Computed values

According to PET-MAD-S 1.6+D3(BJ) (machine-learned potential), CaMgBiI (space group R-3m, No. 166) has an E_f of -1.2 eV/atom.
According to DFT-LDA, ordered Zr0.75Ti0.25S2 (space group R-3m, No. 166) has a volume per atom of 21 Å^3/atom.
According to HISS, ScPtPd2 (space group P4/mmm, No. 123) has a computed energy band gap of 0.0 eV.
According to rev-vdW-DF2, ordered Sn0.4Si0.1Ge0.5 (space group R3m, No. 160) has a mean density of states in a window of roughly ±0.4 eV centred on EF of 0.102 states/eV per atom and an E_mix (ref. Sn2Si3 and Sn2Ge3, both R3m) of 5.330 meV atom⁻¹.
At the r²SCAN+rVV10 level, Tl2Pb2S3 (space group C2/m, No. 12) (+1% (001) biaxial strain) shows a volume per atom of 28 Å^3/atom.
At the optB86b-vdW level, VPd3Au2 (space group Cmmm, No. 65) (lattice fixed to that of TiPd3Au2) shows a net magnetic moment μ of 0.3 μB per atom.
At the DFT (PBEsol) level, Mn7Al2 (space group P-3m1) (remark: doubtful) shows a C13 of 92.97 GPa, a C33 of 388.1 GPa, a C44 of 99.45 GPa, a max. atomic spin moment ms of 2.194 Bohr magnetons, a Poisson's ratio (Hill) of 0.252 and a polycrystalline longitudinal sound velocity of 6.698 km/s.
According to DFT (PBEsol), Rb2GeF2Cl4 (space group C2/m, No. 12) has a volume per atom of 25 Å^3/atom.